Fe8Pt4NiPd (space group No. 38) by EAM (force field) (remark: doubtful: it relaxed to a cell whose proportions differ from the given one's by over 8%) => bulk modulus K 188 GPa
Ca4Ru4B3C (space group No. 107) by GGA-PBEsol (remark: doubtful) => bulk modulus K 44 GPa
Na3Pb2Cl8 (space group P-1) by PET-MAD-S 1.6 (machine-learned potential) => bulk modulus K 11 GPa
Ba2Sr2PBr5 (space group Immm) by MACE-MPA-0+D3(BJ) (machine-learned potential) => bulk modulus K 30 GPa
Nb5Bi (space group Cmmm) by PET-MAD-S 1.6 (machine-learned potential) => bulk modulus K 142 GPa
Sc4CuAuAg6 (space group No. 107) by SevenNet-0 (machine-learned potential) => bulk modulus K 89 GPa
ZnSnBi2 (space group No. 122) by GGA-PBEsol => bulk modulus K 40 GPa
W3Si4 (space group No. 139) by PET-MAD-S 1.6 (machine-learned potential) => bulk modulus K 218 GPa
Au8Al (space group I4/mmm) by r²SCAN => bulk modulus K 153 GPa
YSiGeTaO8 (space group No. 119) by MACE-MPA-0 (machine-learned potential) => bulk modulus K 179 GPa
La2Fe2CoPtB4 (space group C222) by HSE => bulk modulus K 142 GPa
ordered Mg0.5Hg0.5Te0.25Se0.75 (space group No. 6) by GGA-PBEsol => bulk modulus K 45 GPa